DFT results

4H-SiC, complex formed by Sc incorporated on the Si sublattice and vanadium incorporated on the Si sublattice, kk configuration on the Si sublattice in 4H, +1 charge state, total spin 1/2, near-C1 symmetry; r²SCAN on HSE06 geometries; total carbon spin population 0.88 electrons; total scandium spin population 0.10 electrons; total silicon spin population 0.03 electrons; total vanadium spin population -0.01 electrons